Simulation summary

With scalar-relativistic MP2, we obtain for an isolated system of one neutral palladium atom and one neutral hafnium atom (lowest-lying state found, central collision (b = 0), energy in the centre-of-mass frame) (remark: not checked against measurements; lacks spin-orbit coupling, which matters here) a turning-point distance for a collision energy of 30 eV of 1.390 Å.

Calculations on a Ga atom (bonded to 5 O at 1.85 to 2.01 Å; 1.9 Å from the defect's centre; 0.8 Å into the amorphous In3GaZn2O8 from the interface) at an O vacancy (charge +2; 0.1 Å into the amorphous In3GaZn2O8 from the interface) in a stack of amorphous Al2O3 on amorphous In3GaZn2O8 with HSE (remark: one small model of the interface; includes a wider rearrangement of the stack; atoms move off their sites) yield a q_Ga (IAO, ground state) of 1.12 e.

Calculations on the scission by HF(aq) with H3PO4(aq) of the Si–N bond in the SiF3-N(SiH3)2 cluster model of SiN_x (3 additional explicit water molecules, 1 M preassociated etchant, associative pathway) with ωB97M-V/C-PCM//B3LYP-D4 (remark: this method missed its lab check; the change with temperature is unreliable; ωB97M-V's Si-N barriers are far below those from measured etch rates) yield a common logarithm of the transition-state theory (TST) rate per bond per second with 1 molar pre-associated etchant at 80 °C of 4.8 and a common logarithm of the transition-state theory (TST) rate per bond per second with 1 molar pre-associated etchant at 160 °C of 4.3.

Calculations on the gas-phase dissociation GaH3(OH2)⁻ (in loosely held pieces) → GaH3⁻ + H2O with ωB97M-V//ωB97X-D3(BJ) (remark: not checked against measurements) yield a dissociation energy D_0 of 0.40 eV.

Calculations on the dissociation of adsorbed CH3C(CH2)CH3 into adsorbed CH3C(CH2)CH2 and H on Mo/N-terminated β-Mo2N(001) with harmonic transition-state theory on RPBE//rev-vdW-DF2 yield a lg(k_fwd/s⁻¹) at 200 °C of 8.1, a lg(k_fwd/s⁻¹) at 300 °C of 8.8, a lg(k_fwd/s⁻¹) at 400 °C of 9.4, a log10 of the backward rate constant in site⁻¹ s⁻¹ at 300 °C and unit coverages of 5.4 and a log10 of the probability of reaction per surface impingement from the gas at 300 °C of -7.8.

With transition-state theory with Eckart tunneling on PW6B95-D3(BJ)//ωB97X-D3(BJ), we obtain for the gas-phase reaction HfI4 + Si(OOH)(OSiH3)3 → Hf(OOSi(OSiH3)3)I3 + HI (second reactant: a molecular model of a hydroperoxide; surface modeled: silica) (remark: not checked against measurements; another of the model's groups binds in the highest saddle, which may lie too low; overstated, as the saddle lies below the reactants) a log10 of the bimolecular rate constant in cm³/(molecule·s) at 100 °C (high-pressure limit) of -12.7, a log10 of the bimolecular rate constant in cm³/(molecule·s) at 200 °C (high-pressure limit) of -13.6, a log10 of the bimolecular rate constant in cm³/(molecule·s) at 300 °C (high-pressure limit) of -14.1 and a log10 of the bimolecular rate constant in cm³/(molecule·s) at 400 °C (high-pressure limit) of -14.5.

With r²SCAN-D4/SMD//B3LYP-D4, we obtain for the wet-etch step in which aqueous HF2⁻ breaks the Si-H bond of the silicon model cluster SiH(SiH3)2-H (associative pathway, 4 additional explicit waters, etchant concentration 1 mol/L) (remark: this method missed its lab check; the change with temperature is unreliable) a lg(k/s⁻¹) per bond from Eyring theory at 80 °C and c(etchant) = 1 mol/L of 0.8.

With r²SCAN, we obtain for Bi-doped orthorhombic Pbcn Hf0.5Zr0.5O2 with 12.5% of cation sites doped and charge-compensating O vacancies on 3.12% of O sites (relaxed lattice parameters and positions (zero stress), one Hf14Zr14Bi4O62 SQS, no configurational averaging) (remark: not checked against measurements) a total energy relative to the ferroelectric orthorhombic phase (Pca21) of 23.3 meV per formula unit.

Calculations on cyclo[CH(SiCl2)CHCHCHCH] adsorbed on Sc/Si-terminated ScSi(010) (axes c < a < b) with rev-vdW-DF2 (remark: the program warned about an electronic state) yield a q_ads (Bader) of -1.03 e, a ΔΦ (after minus before adsorption) at one adsorbate per 1.16 nm² of 0.74 eV and a largest harmonic frequency of the adsorbed species of 3119 cm^-1.

With HSE06 on r²SCAN+rVV10 geometries, we obtain for perovskite SrTiO3 with 1 Hf for Ti in 4 formula units ((111) film at +2% biaxial strain, space group P1) (remark: not checked against measurements; for one orientation of the dopants) a calculated band gap Eg of 4.00 eV.

With transition-state theory on r²SCAN+rVV10 with RPBE's prefactor, we obtain for the Cu monomer at an A step (square microfacet) on Ni(111) (remark: this method missed its lab check on barriers) a jump rate per path over the step edge to the lower terrace at 25 °C of 1300 s⁻¹, a jump rate per path over the step edge to the lower terrace at 100 °C of 90000 s⁻¹, a jump rate per path over the step edge to the lower terrace at 250 °C of 1.1e+07 s⁻¹ and a jump rate per path over the step edge to the lower terrace at 400 °C of 1.6e+08 s⁻¹.

With r²SCAN+rVV10, we obtain for the etch step (*Si)2(*SiCl)SiCl + HCl(g) → (*Si)(*SiCl)SiCl2 + *SiH (HCl breaking the Si-Si back bond; biaxially strained by +2%) on Si(100)-(2×1), with one Cl on each dimer atom (1.23 nm² cell) a Si-Cl distance at the transition state (a bond that the reaction forms) of 2.95 Å, a Si-H distance at the transition state (a bond that the reaction forms) of 1.71 Å, a scissile Cl–H bond length in the transition structure of 1.82 Å, a scissile Si–Si bond length in the transition-state geometry of 2.75 Å and a TS imag. freq. (lower limit) of 548 cm^-1.

Calculations on oxygen vacancy in amorphous gallium–zinc oxide (Ga:Zn atomic ratio 1:5) (per-site values, averaged) with HSE06 (relaxed in HSE06) + transition-state theory with r²SCAN prefactors (remark: a learned potential made the glass; not checked against measurements; in r2SCAN it would probably ionise first at most sites; a larger cell would probably lower r2SCAN's barrier at most sites) yield a log₁₀ Γv (Γv in s⁻¹), minimum-barrier vacancy hop, charge 0, T = 100 °C of -8.9, a log₁₀ Γv (Γv in s⁻¹), minimum-barrier vacancy hop, charge 0, T = 250 °C of -2.4 and a log₁₀ Γv (Γv in s⁻¹), minimum-barrier vacancy hop, charge 0, T = 400 °C of 1.2.

Calculations on substitutional vanadium on the silicon site in β-Si3N4 (space group No. 176) (defect charge -1, spin magnetic moment 2 μB) with r²SCAN yield a minimum principal value of the onsite force-constant tensor Φii of the vanadium atom of 17.9 eV/Å², an intermediate principal on-site spring constant k_mid of vanadium of 27.6 eV/Å² and a maximum principal value of the onsite force-constant tensor Φii of the vanadium atom of 28.6 eV/Å².

Calculations on the (100) boundary between ferroelectric domains with polarizations 180° apart in tetragonal PbTiO3 (held at its room-temperature lattice) with GGA-PBEsol (remark: the same calculation in r2SCAN+rVV10 missed its lab check) yield a wall thickness 2ξ for a tanh profile of 3.5 Å.

With ωB97M-V//ωB97X-D3(BJ), we obtain for the loss of I⁻ from CrO2I2 on gas-phase electron attachment to leave neutral CrO2I (remark: not checked against measurements; unsure, as CCSD(T) disagrees; the double hybrid and the other functionals disagree) a thermochemical threshold at 0 K of -1.45 eV.